With DFT (PBEsol), we obtain for LiRbCl₂ (Cmcm, #63) a calculated energy gap of 5.14 eV. Calculations on a (100)-oriented SrPSe₃ surface (P2₁/c, #14) (11.5 Å thick) with hybrid DFT (HSE06) yield a calculated energy gap of 2.97 eV. Calculations on a (101̄0)-oriented BiInO₂ surface (P6₃/mmc, #194) (5.8 Å thick) with r²SCAN+D3(BJ) yield a calculated energy gap of 0.00 eV. Calculations on CuPd₂V (P4/mmm, #123) with hybrid DFT (HSE06) yield a calculated energy gap of 0.00 eV.